When rock salt MgS is calculated with HSE06@PBE, the computed energy band gap is 3.90 eV.
When a sheet of Sn3Se4S2 (+2% in-plane uniaxial strain perpendicular to the shortest lattice vector, other dimensions fixed) is calculated with DFT (r2SCAN), the CBM effective mass is 0.35 mₑ.